Ba2GdO3Br in P4/nmm was studied in DFT-r2SCAN, where its distance to the next valence band of its spin equals 0.00 eV.
NiCo2AsO6 in R3 was studied in r²SCAN+U, where its distance to the next valence band of its spin equals 0.00 eV.
Within r²SCAN+U, NH₄FeBP₂O₈(OH) in P2₁/c is found to have a distance to the next valence band of its spin of 0.00 eV.
Within DFT-r2SCAN, Y₅Os₂O₁₂ in C2/m is found to have a distance to the next valence band of its spin of 0.00 eV.
Cu2Mg3(AsO4)3 in C2/c was studied in DFT-r2SCAN, where its distance to the next valence band of its spin equals 0.39 eV.
Cs2KWF6 in R-3m was studied in r²SCAN+U, where its distance to the next valence band of its spin equals 0.11 eV.
RbAgPuSe₃ in Cmcm was studied in r²SCAN+rVV10, where its distance to the next valence band of its spin equals 0.17 eV.
SrMnF₆ in P3̄1c was studied in r²SCAN+U, where its distance to the next valence band of its spin equals 0.02 eV.